Simulation summary

* ScPS4 (P-1), (001) surface: r2SCAN+rVV10 ionization potential 6.72 eV
* TlHg2TaO6 (R-3), (0001) surface: r2SCAN+rVV10 ionization potential 6.07 eV
* NaGaIBr (010) surface (Cmcm): r2SCAN+rVV10 ionization potential 5.46 eV
* W$_2$MoSe$_6$ (001) surface (Cmcm): r2SCAN+rVV10 ionization potential 5.29 eV
* InOF (Fddd), (110) surface: r2SCAN ionization potential 7.32 eV
* CsRbCu$_4$O$_3$ (001) surface (C2/m): r2SCAN+rVV10 ionization potential 2.08 eV
* Hf$_2$N$_2$Po (001) surface (Immm): r2SCAN+rVV10 ionization potential 4.90 eV
* Th$_5$N$_6$H$_2$ (0001) surface (R$\bar{3}$m): r2SCAN+rVV10 ionization potential 4.32 eV